With r²SCAN, we obtain for WAl3 in C2/m a lightness (L*) of 76, a redness (a*) of -1, a b* (CIELAB color) of -1 and a CIE 1976 a,b chroma of 2.

Calculations on BaLaZn₂Ge₂ in P3̄m1 with r²SCAN yield a Re ε_r at 633 nm wavelength of 1.4 and an imaginary permittivity ε″ at 633 nm of 18.

With r²SCAN, we obtain for LaMgAl in P6₃/mmc a nearest-neighbour La–Al distance of 3.05 Å and a distance between nearest magnesium atoms of 3.27 Å.

Calculations on Zr₃Ir₂CuZnAl₂ in Amm2 with r²SCAN yield a number of 4d electrons per zirconium atom in filled states of 3.1, an occupied Zr 4d band center relative to the Fermi level of -2.68 eV, a number of 5d electrons per iridium atom in filled states of 8.0, an occupied Ir 5d band center relative to the Fermi level of -3.23 eV, a number of 3d electrons per copper atom in filled states of 9.7 and an occupied Cu 3d band center relative to the Fermi level of -3.81 eV.